distrontium germanide [Fm-3m], temperature: 600 / r²SCAN / κL along c at 600 K (r2SCAN-BTE) 1.77 W/(m·K)
rhombohedral LaAlO3 [R-3c], temperature: 600 / r²SCAN / κL along c at 600 K (r2SCAN-BTE) 6.04 W/(m·K)